Ga vacancy near the interface of Al2O3 on GaN(0001), in GaN, 1.6 Å from interface 2 (GaN (000-1), N face, against Al2O3), 4 N neighbours by HSE06 (remark: one site in one model; the defect moves or rebonds away from this site; this method missed its lab check; includes rebonding) -> trap energy ET − Ev in GaN band-edge reference, vertical transition +3 → +2 2.17 eV, relaxation energy after the vertical transition from charge +3 to +2 1.13 eV, trap energy ET − Ev in GaN band-edge reference, vertical transition +2 → +3 -0.09 eV, relaxation energy after the vertical transition from charge +2 to +3 1.13 eV, ΔQ = (Σ mi ΔR_i²)^½ between charge states +3 and +2 4.1 amu^½ Å
single nitrogen vacancy near the interface of fully strained Al0.5Ga0.5N on (0001)-oriented GaN, in Al0.5Ga0.5N, 1.0 Å from interface 1 (GaN (0001), Ga face, against Al0.5Ga0.5N), 1 Al + 3 Ga neighbours by HSE06 (remark: one site in one model; a metastable level; this method missed its lab check) -> trap energy ET − Ev in GaN band-edge reference, vertical transition +3 → +2 1.49 eV, relaxation energy after the vertical transition from charge +3 to +2 0.99 eV, ΔQ = (Σ mi ΔR_i²)^½ between charge states +3 and +2 3.8 amu^½ Å
single nitrogen vacancy near the interface of fully strained Al0.25Ga0.75N on (0001)-oriented GaN, GaN side of interface 2, the N-face (000-1) of GaN facing Al0.25Ga0.75N, 6.2 Å in, 4 Ga neighbours by HSE06 (remark: one site in one model; this method missed its lab check) -> trap energy ET − Ev in GaN band-edge reference, vertical transition 0 → -1 3.82 eV, relaxation energy after the vertical transition from charge 0 to -1 0.64 eV, trap energy ET − Ev in GaN band-edge reference, vertical transition -1 → 0 2.42 eV, relaxation energy after the vertical transition from charge -1 to 0 0.76 eV, ΔQ = (Σ mi ΔR_i²)^½ between charge states 0 and -1 3.0 amu^½ Å